rhombohedral La₄RbAs₂Te₃ (R3m, #160) by r2SCAN → atomic volume 34.8 Å3/atom
triclinic CsSe₃S₃ (P1, #1) by r2SCAN+rVV10 → atomic volume 31.6 Å3/atom
trigonal Be₂LaPN₄ (P3₁21, #152) by r2SCAN → atomic volume 10.3 Å3/atom
Mg15BeO16 (Cm) by r2SCAN0 → atomic volume 9.0 Å3/atom
rhombohedral Ga₂Co₅As₂ (R3̄m, #166) by r2SCAN → atomic volume 14.6 Å3/atom
Ni7Pt24Pb (Pm-3m) by r2SCAN → atomic volume 14.7 Å3/atom
tetragonal InW₄Ta₄Se (I4mm, #107) by PBEsol → atomic volume 17.9 Å3/atom
rhombohedral Ta₂Zn₂KF₁₅ (R3̄c, #167) by r2SCAN → atomic volume 15.1 Å3/atom